Simulation summary

With PBE, we obtain for O<sub>N</sub> (site 5 of 5) in trigonal Ga<sub>4</sub>Al<sub>2</sub>N<sub>5</sub>P in P3m1 (O doping level: 20%) a DOS near E<sub>F</sub> (about ±0.4 eV) of 0.166 states/eV per atom.

With r2SCAN, we obtain for a 2D slab of Cr<sub>3</sub>CoS<sub>4</sub>Br<sub>4</sub> (remark: doubtful: it includes the strain energy of another functional's geometry) a ΔE<sub>mix</sub> vs. isostructural 2D CrSBr and 2D CoSBr of 23.96 meV atom⁻¹.

Calculations on L12 Au3Ag in Pm-3m with optB86b-vdW yield a DOS near E<sub>F</sub> (about ±0.2 eV) of 0.272 states/eV per atom and a mean Fermi velocity ⟨v<sub>F</sub>⟩ of 10.12 10⁵ m/s.

With CHGNet 0.3.0 (machine-learned potential), we obtain for hexagonal GdH<sub>3</sub>O<sub>3</sub> (0001) (7.2 Å thick film) a γ<sub>surf</sub> of 0.40 J/m2.

Calculations on a (110) slab of Pt (platinum) (12.5 Å thick film) with PBE (remark: doubtful: it includes the strain energy of another functional's geometry) yield a γ<sub>surf</sub> of 1.86 J/m2. As measured, Pt (Fm-3m) has a mean surface energy of 2.28 J/m² (solid at melting point).

With PBEsol, we obtain for trigonal YLuO<sub>3</sub> in P3m1 a cell volume per atom of 12.9 A^3/atom.

Calculations on Nb<sub>Zr</sub> in tetragonal ZrSeF<sub>2</sub> in P4/mmm (1 out of 8) with HSE06 (remark: doubtful) yield a calculated largest eigenvalue gap in the neighborhood of the Fermi level of 0.920 eV.

With LDA, we obtain for monoclinic SnPtSe<sub>4</sub> in C2/m a DOS near E<sub>F</sub> (about ±0.2 eV) of 0.125 states/eV per atom.